Simulation summary

## intermetallic Y₃Ni₂CuAl₃ [P6̄2m]
r2SCAN meta-GGA results
density of states within about 0.2 eV of the Fermi energy: 0.636 states/eV per atom

## Rh4CuAl5 [P4/mmm], -1.2% biaxial strain in the (001) plane
SOGGA11 results
strain-induced change in total energy: 3.813 meV per atom
average in-plane stress (tensile positive): -3.636 GPa

## ordered Ga₀.₇₅Al₀.₂₅As₀.₂₅Sb₀.₇₅ [R3m]
SevenNet-l3i5 (machine-learned potential) results
remark: without LO-TO splitting
highest-frequency Γ mode without LO–TO splitting: 315 cm-1

## C₁₀H₂₄N₂NiO₆ [C2], at 2 GPa
r2SCAN+rVV10 results
remark: without LO-TO splitting
highest-frequency Γ mode without LO–TO splitting: 3541 cm-1

## BaClPPb [R3m]
PET-MAD-S 1.6 (machine-learned potential) results
remark: without LO-TO splitting
highest-frequency Γ mode without LO–TO splitting: 251 cm-1

## gadolinium nickel oxide GdNiO₂ [R3̄m]
MACE-MPA-0 (machine-learned potential) results
remark: without LO-TO splitting
highest-frequency Γ mode without LO–TO splitting: 597 cm-1

## scandium bismuth iron oxide ScBiFe₂O₆ [R3], magnetic ordering: ferromagnetic
rVV10+U results
net spin moment: 1.00 μB per atom

## yttrium uranium oxide YUO₄ [P4/mmm], biaxially strained by +2.4% in the (001) plane
DFT (PBEsol) results
largest single-site spin moment (m_max): 1.085 μ_B
strain-induced change in total energy: 20.28 meV per atom
average in-plane stress (tensile positive): 10.87 GPa